DFT results

Within ωB97X-D3(BJ), gaseous Hf(NMe2)3(NSi2H6) (name: tris(dimethylamido)(disilylamido)hafnium) is found to have a shortest Hf-N distance (center to ligand) of 2.032 Å, a longest Hf-N distance (center to ligand) of 2.093 Å, a smallest N-Hf-N angle of 105 degrees and a largest N-Hf-N angle of 114 degrees.